First-principles data

Calculations on one Kr atom in glassy SiO2 of low density (at the migration bottleneck of one glass model, inside a ring with 8 Si and 8 O members, centred 2.36 Å from the nearest atom before gas insertion, tightest contact 2.78 Å from guest Kr to host O) with r2SCAN+rVV10 (remark: the glass is a bond-switching model) yield a jump distance of 5.1 Å, a max. net displacement of a matrix atom in the diffusion jump of 0.8 Å, a saddle-point energy of that single hop relative to its higher-energy endpoint (lower-precision settings) of 0.67 eV and a migration energy Em for that individual jump from its deeper side, computed with coarser settings of 1.23 eV.